Computed values

At the r²SCAN-D4 on a saddle from the learned potential OrbMol-v2 level, the gas-phase ligand exchange PtF6 + SiCl4 → PtClF5 + SiCl3F (remark: not checked against measurements; DFT didn't confirm this saddle; strong spin-orbit coupling is left out) shows a transition-state electronic energy relative to the separated reactants (triplet path, step 1 of 2) of 4.0 kJ/mol.
According to r²SCAN-D4 on a saddle from the learned potential OrbMol-v2, the gas-phase protolysis Ti(N(CH3)2)3Cp + HCl → Ti(N(CH3)2)3Cl + CpH (remark: not checked against measurements; DFT didn't confirm this saddle) has a transition-state electronic energy relative to the separated reactants (singlet path) of 71.4 kJ/mol.
At the PBE0-D3(BJ) on a saddle from the learned potential OrbMol-v2 level, the protolytic elimination of HF from Pt(NH2)F5 + NH3 to form Pt(NH2)2F4 in the gas phase (remark: not checked against measurements; DFT didn't confirm this saddle; strong spin-orbit coupling is left out) shows a transition-state electronic energy relative to the separated reactants (singlet path) of -5.0 kJ/mol.
At the ωB97M-V on a saddle from the learned potential OrbMol-v2 level, the formation of RuO(SiCl2F)F3 from RuOF4 and SiCl2 via gas-phase insertion (remark: not checked against measurements; DFT didn't confirm this saddle) shows a transition-state electronic energy relative to the separated reactants (singlet path) of -2.7 kJ/mol.
At the PBE0-D3(BJ) on a saddle from the learned potential OrbMol-v2 level, F + Al(CH3)3 → HF + Al(CH2)(CH3)2 (abstraction, gas phase) (remark: not checked against measurements; DFT didn't confirm this saddle) shows a transition-state electronic energy relative to the separated reactants (doublet path) of -182.4 kJ/mol.
At the PW6B95-D3(BJ) on a saddle from the learned potential OrbMol-v2 level, the bimolecular oxidative-addition reaction between MoI4(g) and N2H4(g) producing Mo(NH2)2I4(g) (remark: not checked against measurements; DFT didn't confirm this saddle) shows a transition-state electronic energy relative to the separated reactants (singlet path, step 2 of 2) of 64.4 kJ/mol.
At the r²SCAN-D4 on a saddle from the learned potential OrbMol-v2 level, Cl + W(CH3)6 → HCl + W(CH2)(CH3)5 (abstraction, gas phase) (remark: not checked against measurements; DFT didn't confirm this saddle) shows a transition-state electronic energy relative to the separated reactants (doublet path) of -56.0 kJ/mol.
According to ωB97M-V on a saddle from the learned potential OrbMol-v2, the gas-phase protolysis RuCl4 + HBr → RuBrCl3 + HCl (remark: not checked against measurements; DFT didn't confirm this saddle; a ground state's spin is unsure) has a transition-state electronic energy relative to the separated reactants (singlet path) of 53.0 kJ/mol.
According to ωB97M-V on a saddle from the learned potential OrbMol-v2, the exchange reaction Ti(CH3)Cl3(g) + AlI3(g) → TiCl3I(g) + Al(CH3)I2(g) (remark: not checked against measurements; DFT didn't confirm this saddle) has a transition-state electronic energy relative to the separated reactants (singlet path) of 16.0 kJ/mol.
According to ωB97M-V on a saddle from the learned potential OrbMol-v2, the bimolecular oxidative-addition reaction between Mo(CH2CHCHCH2)2(g) and HCl(g) producing MoH(CH2CHCHCH2)2Cl(g) (remark: not checked against measurements; DFT didn't confirm this saddle) has a transition-state electronic energy relative to the separated reactants (triplet path) of 5.2 kJ/mol.